Within dielectric-dependent range-separated hybrid r2SCAN, W-substitutional Ti in freestanding ML 2H-WS2 is found to have a most stable charge with Fermi level in mid gap of -1 e, a highest stable charge of 1 e and a lowest stable charge of -2 e.